compound  space group  system  functional  remark  result
WN  P63mc  -  PBEsol  -  DOS within ~0.4 eV of E_F 0.395 states/eV per atom
YSc2Zn  P4mm  Va_Sc^0 center (4-fold site), 32 atoms per supercell  HSE06  -  DOS within ~0.4 eV of E_F 0.944 states/eV per atom
Sc4GeAs2Se  P2/m  -  r2SCAN  -  DOS within ~0.4 eV of E_F 0.192 states/eV per atom
Sr2Rh3AgSb4  P-4m2  -  rev-vdW-DF2  -  DOS within ~0.4 eV of E_F 0.593 states/eV per atom
6R-tantalum disulphide  R3m  Ge_S center (site 3 of 4), substituted fraction x = 1/16  HSE06+D3(BJ)  -  DOS within ~0.4 eV of E_F 0.332 states/eV per atom
Mg3Zn2Sn  P4/mmm  neutral Mg-on-Sn antisite, 54-atom cell  HSE06  -  DOS within ~0.4 eV of E_F 0.311 states/eV per atom
Nb3VRh4In2  Amm2  -  PBEsol  doubtful: the average over energy may be far from the value at the Fermi level itself, and can even change the other way  DOS within ~0.4 eV of E_F 0.843 states/eV per atom
Y2PtZn3  Pmm2  -  r2SCAN  -  DOS within ~0.4 eV of E_F 0.590 states/eV per atom
Mg9LaY2  R-3m  K_La center, substituted fraction x = 1/4  HSE06  -  DOS within ~0.4 eV of E_F 0.678 states/eV per atom
B2 nickel monoaluminide  -  Hf_Ni center, substituted fraction x = 1/16  HSE06  -  DOS within ~0.4 eV of E_F 0.379 states/eV per atom
Fe2Bi5O12  P-1  S_O center (site 3 of 4), substituted fraction x = 1/24  PBEsol  not the ground state; doubtful: it relaxed to a cell whose proportions differ from the given one's by over 8%  DOS within ~0.4 eV of E_F 0.291 states/eV per atom; spin polarization P close to the Fermi level -28.57 %; net spin magnetisation per cell 9.643 Bohr magnetons; largest single-site spin moment (m_max) 1.827 Bohr magnetons
Ta3TiV6W2  R3m  -  PBEsol  -  DOS within ~0.4 eV of E_F 1.060 states/eV per atom; highest Γ-point phonon frequency of the simulation cell 394.6 cm⁻¹; Ta2V3W–Ti2V3W mixing energy (R-3m endmembers as reference) -0.563 meV per atom
Ti2Sn  P63/mmc  -  mTASK  doubtful: the average over energy may be far from the value at the Fermi level itself, and can even change the other way  DOS within ~0.4 eV of E_F 0.589 states/eV per atom
BaCu2Si  C2/m  -  LDA  -  DOS within ~0.4 eV of E_F 0.440 states/eV per atom
Hf4GaGeB2  Amm2  -  r2SCAN  -  DOS within ~0.4 eV of E_F 0.478 states/eV per atom
LaAg2Zn  R-3m  -  vdW-DF-cx  -  DOS within ~0.4 eV of E_F 0.663 states/eV per atom